Simulation summary

A C atom (in C6H18HfN3OZn; bonded to 3 H and N; one of 6 alike) of the adsorbed product of the step Zn-O-H* + Hf(NMe2)4 → Zn-O-Hf(NMe2)3* + HNMe2 (earlier: ZnMe2 binds at O-H and loses Me as CH4, then H2O replaces the grafted group's Me with OH, releasing CH4) on α-cristobalite SiO2(101) with 4.9 single silanols per nm² (coverage 0.61 per nm²) was studied in HSE06 ΔSCF on r2SCAN+rVV10 geometries (remark: not checked against measurements; the product may have lower forms), where its C 1s binding energy shift relative to C bonded to 3 H and one N in gas-phase TDMAH equals 0.59 eV.